Computed values

HISS run on a Si dangling bond (backed by two Si and one O) near the interface of HfSiO4 on Si(001), 0.7 Å into the Si from interface 1, the upper (001) face of Si against HfSiO4, total charge 0, reaction: Si-H + HCl → Si-Cl + H2 (remark: one path at one site in one model; the products have a lower arrangement; not checked against measurements) finished: final-state energy E_FS measured from the neutral passivated site and gas-phase HCl at infinite separation = 0.37 eV